First-principles data

We ran PBEsol + dilute-defect thermodynamics on an added Hf atom in Al3Hf in I4/mmm (having taken the site of one Al, which it pushed off, D022 structure) (remark: not checked against measurements; may not be converged with the cell's size) and found that its low-temperature effective formation energy at exact stoichiometry is 2.20 eV.